First-principles data

| Crystal | Symmetry | Functional | Remark | ΔE_f [eV atom⁻¹] |
|---|---|---|---|---|
| Li2InAlSeS3 | P1 | PET-OMat-S (machine-learned potential) | - | -1.09 |
| LiHfPdAl | No. 216 | WC | - | -0.62 |
| HfZrV2Si2 | I4mm | MS0 | doubtful: it includes the strain energy of another functional's geometry | -0.67 |
| HfW₂S₆ | No. 162 | r2SCAN meta-GGA | doubtful: it includes the strain energy of another functional's geometry | -0.94 |
| CaYZn | No. 107 | HSE06 hybrid DFT | - | -0.17 |
| Mg3Hg2ZnS6 | P3m1 | DFT (PBEsol) | - | -0.90 |
| RbLuO₂ | No. 194 | WC | doubtful: it includes the strain energy of another functional's geometry | -2.89 |
| MgZrGa₂ | No. 123 | DFT (PBEsol) | - | -0.48 |